Simulation summary

Crystal, Symmetry, Case, Functional, Result
AlGa₂Tl₂As₅, "R3m, #160", in the unit cell of Tl₂Ga₂AlSb₅, mTASK, average DOS within approximately ±0.2 eV of the Fermi level 0.048 states/eV per atom
LaO₂, "I4₁/amd, #141", -, GGA-PBEsol, average DOS within approximately ±0.2 eV of the Fermi level 1.421 states/eV per atom; energy difference ΔE with respect to the Immm phase 423.0 meV per atom
W₂TiCN₂, "Cm, #8", -, optB86b-vdW, average DOS within approximately ±0.2 eV of the Fermi level 0.111 states/eV per atom
PbSn2ZnTe4, C2/m, on the lattice of CdSn2ZnTe4, r²SCAN, average DOS within approximately ±0.2 eV of the Fermi level 0.157 states/eV per atom